DFT results

[DFT-PBEsol] VMnAsP in P3m1: density of states within about 0.2 eV of the Fermi level = 0.710 states/eV per atom, mean Fermi velocity = 2.286 10⁵ m/s, spin polarisation near the Fermi level = -1.56 %, largest spin moment on one atom = 1.818 μB
[DFT-PBEsol] ZnLa in Pm-3m: density of states within about 0.2 eV of the Fermi level = 1.009 states/eV per atom, mean Fermi velocity = 4.269 10⁵ m/s, shear modulus (Hill average) = 26.84 GPa, Young's modulus (Hill average) = 68.90 GPa, elastic constant C11 = 73.35 GPa, elastic constant C12 = 42.94 GPa
[DFT-PBE] rock-salt niobium carbide in Fm-3m, -2.4% equibiaxial strain in (001), other strain components zero: density of states within about 0.2 eV of the Fermi level = 0.341 states/eV per atom, mean Fermi velocity = 8.505 10⁵ m/s
[DFT-PBEsol] GeSiCSn in Pmm2: density of states within about 0.2 eV of the Fermi level = 0.284 states/eV per atom, mean Fermi velocity = 8.200 10⁵ m/s
[DFT-PBEsol] Sn₂ZnNi in P-3m1, -1.5% equibiaxial strain in (11-20), other strain components zero: density of states within about 0.2 eV of the Fermi level = 0.367 states/eV per atom, mean Fermi velocity = 9.223 10⁵ m/s, energy relative to the unstrained cell = 5.690 meV/atom, mean in-plane stress, positive in tension = -3.245 GPa
[DFT-r2SCAN] Hg₂SrTl in Fm-3m: density of states within about 0.2 eV of the Fermi level = 0.523 states/eV per atom, mean Fermi velocity = 8.719 10⁵ m/s
[DFT-PBEsol] WTaC₂ in R-3m, uniaxial strain ∥ [0001]: +1.2%: density of states within about 0.2 eV of the Fermi level = 0.380 states/eV per atom, mean Fermi velocity = 7.485 10⁵ m/s
[DFT-PBEsol] NiCo₂Fe₃ in P4/mmm, shear strain of +1.8% between the [100] and [001] directions: density of states within about 0.2 eV of the Fermi level = 1.055 states/eV per atom, spin polarisation near the Fermi level = -74.20 %, largest spin moment on one atom = 2.705 μB, energy relative to the unstrained cell = 1.433 meV/atom, shear stress = 2.325 GPa
[DFT-PBE] Ta3AlC4 in Cmmm: density of states within about 0.2 eV of the Fermi level = 0.269 states/eV per atom, shear modulus (Hill average) = 195.9 GPa, Young's modulus (Hill average) = 481.0 GPa
[GFN1-xTB (tight binding)] GeC7 in P-6m2: density of states within about 0.2 eV of the Fermi level = 0.101 states/eV per atom
[DFT (LDA)] NiAs-type PtSn in P63/mmc: density of states within about 0.2 eV of the Fermi level = 0.371 states/eV per atom, mean Fermi velocity = 9.557 10⁵ m/s
[PW91] Mn3Si in Pm-3m: density of states within about 0.2 eV of the Fermi level = 1.077 states/eV per atom, mean Fermi velocity = 1.893 10⁵ m/s, spin polarisation near the Fermi level = 49.05 %, shear modulus (Hill average) = 52.58 GPa, Young's modulus (Hill average) = 143.5 GPa, elastic constant C11 = 189.2 GPa
[DFT (LDA)] B2 ScAl in Pm-3m, +1.2% biaxial strain in the (001) plane: density of states within about 0.2 eV of the Fermi level = 0.401 states/eV per atom, mean Fermi velocity = 4.319 10⁵ m/s, energy relative to the unstrained cell = 1.027 meV/atom, mean in-plane stress, positive in tension = 0.807 GPa
[DFT-PBEsol] Ni₂GeSi in Pmc2₁, uniaxial strain ∥ [100]: -3%: density of states within about 0.2 eV of the Fermi level = 0.303 states/eV per atom, energy relative to the unstrained cell = 3.652 meV/atom, uniaxial stress, positive in tension = -2.807 GPa
[DFT-PBE] Sn₂NbSe₆ in C2/m: density of states within about 0.2 eV of the Fermi level = 0.263 states/eV per atom
[DFT-PBEsol] Cr3Ru3P2 in Pm, +2% biaxial strain in the (010) plane, other dimensions held: density of states within about 0.2 eV of the Fermi level = 0.907 states/eV per atom, mean in-plane stress, positive in tension = 11.24 GPa